Computed values

bare Mo(110), reaction Ru(tmm)(CO)3 → C7H5O3Ru* + H* (by C-H scission; Ru(tmm)(CO)3 = tricarbonyl(trimethylenemethane)ruthenium) at a full inhibitor layer of butanal (bound by butanal → C4H7O* + ½ H2; 5.9 per nm²), less one molecule per cell,, 1.54 nm² cell by r2SCAN+rVV10 (remark: an unconfirmed saddle; the inhibitors move aside, over an unknown barrier) -> QTAIM charge of the reacting Mo atom at the transition state 0.31 e, QTAIM charge of the reacting C atom at the transition state -0.47 e, QTAIM charge of the reacting H atom at the transition state -0.14 e
ML α-In2Se3, at +1% biaxial strain, in a form with sixfold metals and the middle anion moved along a lattice vector, on the polar form's lattice by r2SCAN+rVV10 (remark: not checked against measurements) -> energy measured from that of the polar configuration 36.81 meV per 5-atom cell
SiH bound to the Si-terminated (210) face of HfSi (unit cell with b < c < a) by rev-vdW-DF2 (remark: this method missed its lab check) -> E_form using SiH4 gas and H2 gas as references -0.22 eV
reaction Ru(acac)2(CO)2(g) + 3 O2(g) → Ru(s) + 12 CO(g) + 7 H2(g), acac: acetylacetonate by CCSD(T) with measured sublimation enthalpies -> 298 K reaction enthalpy -2.84 eV
gas-phase ion-pair dissociation e⁻ + WH2F3 → WH2F2⁺ + F⁻ + e⁻ by ωB97M-V//ωB97X-D3(BJ) (remark: not checked against measurements) -> minimum energy thermochemically required for the reaction at 0 K 9.69 eV
Σ65 (11 3 0)[001] symmetric tilt grain boundary in bcc W by r2SCAN meta-GGA (remark: this method missed its lab check) -> specific grain boundary energy 2.742 J/m2, excess volume per unit interface area 0.30 Å
gas-phase dissociative electron attachment e⁻ + HfCp(OMe)3 → Hf(OMe)3⁻ + Cp by r2SCAN-D4//ωB97X-D3(BJ) (remark: not checked against measurements) -> minimum energy thermochemically required for the reaction at 0 K 3.75 eV
gaseous Nb(NtBu)F, name: (tert-butylimido)fluoroniobium by r2SCAN-D4//ωB97X-D3(BJ) (remark: the singlet is spin-contaminated, so the true gap is probably about twice this) -> triplet-to-singlet electronic energy change 0.18 eV
(Dy, H) co-doped anatase TiO2 (1 Dy_Ti + 1 H_i in 8 f.u.), lowest-energy configuration found, relaxed to zero stress, space group P1, parent anatase axes with a ≤ b, single domain at 0 K and constant strain by r2SCAN+rVV10 with PBEsol's Born charges and ε∞ (remark: this method missed its lab check; the cell is polar, so this may be a frozen ferroelectric's response) -> secant permittivity along b between ±1 MV/cm 67.0, electric-field-induced polarisation at 1 MV/cm along the stiffer of +b and −b 5.50 μC/cm2, W_st (1 MV/cm, E ∥ b, stiffer sense) 2.43 J/cm³, induced polarization along b at 1 MV/cm for the field polarity with the larger response 6.19 μC/cm2, dielectric energy density at 1 MV/cm applied in the more easily polarised sense of the b axis 2.74 J/cm³
cubic cobalt disilicide [No. 225], (331)-oriented surface, outer planes as cut: Co/Si/Si/Co at depths of 0.0/0.3/0.9/1.2 Å by RPBE//rev-vdW-DF2 (remark: not checked against measurements) -> WF 4.44 eV; vs measured: CoSi2 (Fm-3m): work function = 4.4 eV (approximate mid-value of reported values)
amorphous SiO2 (OH/Si = 1/6, modeled as Si36O75H6), reaction Si-OH + HF → Si-F + H2O of one molecule with one Si-OH bond, one bond selected for low product energy, r = 1.6 Å, CN(attacked Si) = 4 O, CN(leaving O) = 1 H + 1 Si, angle at the leaving atom 118° by r2SCAN+rVV10 (remark: the glass is a bond-switching model; the highest of 2 saddles) -> ZPE correction to the barrier measured from the separated reactants (free gas and empty glass) 0.03 eV
V_O near the interfaces of a HfO2/SiO2 bilayer on Si(001), site bound to 3 Hf in a-HfO2, 1.6 Å away from interface 2, the first between SiO2 and HfO2 by r2SCAN meta-GGA (remark: one site in one model; shallow levels aren't counted; the defect moves or rebonds away from this site; a lower structure may be missing) -> defect charge stable across the Si bandgap 2 e
otherwise H-terminated Si(110), reaction SiCl3* + H* → SiCl2* + HCl(g) (elimination from an adsorbed fragment; the group's Cl leaves with the other site's H, and its Si atom bonds to that site) at two bonded surface atoms (Ge-SiCl3 and Ge-H), 1.25 nm² surface cell by HSE06-D3(BJ)//r2SCAN+rVV10 with a CCSD(T) cluster correction (remark: not checked against measurements; the saddle may be that of another motion) -> activation energy E_a 2.84 eV, ΔE‡_rev (adsorbed products → TS) 0.59 eV
polar o-phase of HfO2 (Pca2₁), biaxial strain 0% in the (001) film plane, domain-wall-free switching through Pbcm with oxygen anions penetrating the cation planes by DFT-LDA (remark: the same calculation in r2SCAN+rVV10 missed its lab check; real films switch at far lower fields) -> forward intrinsic coercive field (maximum-slope estimate from the switching path) 18.5 MV/cm, intrinsic E_c from the steepest slope of the path (backward) 18.5 MV/cm
amorphous oxide with a metal composition of In:Ga:Zn = 4:1:1, In atom (bonded to 5 O; 3.57 Å from the defect) at an O vacancy holding one H (charge -1; as H on metal; the missing O was bonded to 2 In and 1 Ga; nearest metals In at 1.7 Å, In at 1.8 Å, In at 2.1 Å, In at 3.0 Å and In at 3.6 Å) by LAK on r2SCAN geometries (remark: such values missed their lab check, which had only other elements; a learned potential made the glass; it may ionize in a larger cell; metals trap two of the electrons, and in HSE06 such forms are almost never as stable as charge +1) -> quadrupole coupling constant C_Q of ¹¹⁵In 207 MHz
H interstitial defect in amorphous InGaZnO4, site-averaged by DD-PBE0 + transition-state theory with r2SCAN prefactors (remark: a learned potential made the glass; not checked against measurements; only 18 of 64 sites gave a value; in r2SCAN it would probably ionise first at some sites; a larger cell would probably lower r2SCAN's barrier at most sites) -> log10 rate constant (s⁻¹) at 100 °C for transfer of H from metal to oxygen forming OH, lowest-barrier path, charge state -1 -3.0, log10 rate constant (s⁻¹) at 250 °C for transfer of H from metal to oxygen forming OH, lowest-barrier path, charge state -1 1.7, log10 rate constant (s⁻¹) at 400 °C for transfer of H from metal to oxygen forming OH, lowest-barrier path, charge state -1 4.3